Within r²SCAN on HSE06 geometries, the complex formed by Si replacing Al and Zn replacing Al in alpha-alumina (charge +1, spin 1/2, about C1 symmetry, nucleus: O with 4 Al at 1.85 to 1.99 Å, 5.92 Å from the atom with the most spin) is found to have a ¹⁷O quadrupole coupling constant of 2.24 MHz and a net spin within the atom's Voronoi cell of 0.030 electrons.